First-principles data

platinum dibismuthide (PtBi₂) (P31m), indium atom occupying a bismuth lattice site (In_Bi) (site 1 of 3), 1 out of 18 by PBE => density of states within about 0.4 eV of the Fermi level 0.437 states/eV per atom
ordered Ti₃Ga₀.₅Al₀.₅C (P4/mmm) by r²SCAN+rVV10 => density of states within about 0.4 eV of the Fermi level 0.621 states/eV per atom
TiMoC₂ (R3̄m), neutral carbon vacancy (V_C), 28-atom simulation cell by RPBE => density of states within about 0.4 eV of the Fermi level 0.376 states/eV per atom
ferric sulfide (Fe₂S₃) (R3̄c), neutral iron vacancy (V_Fe), 30-atom simulation cell by PBE (remark: doubtful) => density of states within about 0.4 eV of the Fermi level 0.747 states/eV per atom, spin polarisation near the Fermi level -5.15 %, net spin moment of the cell 1.936 μB, largest spin moment on one atom 1.008 μB